{"compound": "elementary step cyclo[CCH(O)CH2CH2CHCHCH2CH2]* → cyclo[CCH(O)CH2CH2CCHCH2CH2]* + H* on the Ir(100) surface", "method": "harmonic transition-state theory on rev-vdW-DF2", "remark": "this method missed its lab check on barriers", "base-10 logarithm of the forward reaction rate constant in s⁻¹ at 200 °C": 12.9, "base-10 logarithm of the forward reaction rate constant in s⁻¹ at 300 °C": 13.0, "base-10 logarithm of the forward reaction rate constant in s⁻¹ at 400 °C": 13.0, "log10(k_rev/s⁻¹) at 300 °C, per site at unit coverages": 6.9}